[r2SCAN] amorphous InGaZnO4 (cooled at 3 K/ps), O atom (bonded to 3 In; 3.12 Å from the defect) at interstitial H (charge -1; as a hydroxyl; nearest metals Ga at 2.4 Å, Ga at 2.4 Å, In at 2.6 Å, In at 2.7 Å and In at 2.9 Å) (remark: not checked against measurements; a learned potential made the glass; metals trap two of the electrons, and in HSE06 such forms are almost never as stable as charge +1; without the cell's charged background, about 0.2 eV higher per unit of positive charge; with the core hole its sign may differ): initial-state O 1s binding-energy shift (relative to its element's mean in the defect-free film) = -0.68 eV, initial-state O 1s binding-energy shift (relative to the same atom without the defect) = 0.04 eV